Computed values

Within HSE12, a sheet of InNbO3 [R-3] (2 layers) is found to have an EA of 3.02 eV.

The (11-20) surface of LiMgH3 [R-3] (9.9 Å film) was studied in hybrid DFT (HSE06), where its EA equals 1.67 eV.

Within DFT (PBEsol), CdZn2O3(010) surface [Cc] (d_slab = 10.1 Å) is found to have an EA of 5.02 eV.

CsLiZrF6(11-20) surface [P312] (d_slab = 5.5 Å) was studied in BEEF-vdW, where its EA equals 2.70 eV.

Within HISS+SOC, the (100) surface of InGa4As5 [I-4m2] (6.1 Å film) is found to have an EA of 4.57 eV.

Within HLE16, CuAlSSe(010) surface [Cc] (d_slab = 3.8 Å) is found to have an EA of 4.04 eV.

Within hybrid DFT (HSE06), BeCdSe2(100) surface [Pmn2_1] (d_slab = 5.8 Å) is found to have an EA of 3.41 eV.

As measured, HfO2 (phase not stated) has an electron affinity of 2.7 eV. Within HSE06@PBE, anatase HfO2(110) surface (d_slab = 7.0 Å) is found to have an EA of 2.05 eV.

In3PSb2(010) surface [Cm] (d_slab = 6.7 Å) was studied in WC, where its EA equals 4.32 eV.

Within DFT (PBEsol), CdSnGe2O6(001) surface [C2/c] (d_slab = 5.3 Å) is found to have an EA of 3.97 eV.

Be2HgZnSe4(010) surface [Cm] (d_slab = 9.7 Å) was studied in r2SCAN+D3(BJ), where its EA equals 3.74 eV.

A nanosheet of orange HgI2 [I4_1/amd] (thickness 1 layer) was studied in DFT (LDA), where its EA equals 4.52 eV.

monoclinic AlNbO4(110) surface [C2/m] (d_slab = 3.6 Å) was studied in DFT (r2SCAN), where its EA equals 3.36 eV.

PbS2(100) surface [Pnnm] (d_slab = 10.8 Å) was studied in DFT (r2SCAN), where its EA equals 3.75 eV.

A sheet of ZrBrCl was studied in TM, where its EA equals 3.87 eV.

Within DFT (r2SCAN), zinc blende ZnPo(110) surface (d_slab = 11.1 Å) is found to have an EA of 3.83 eV.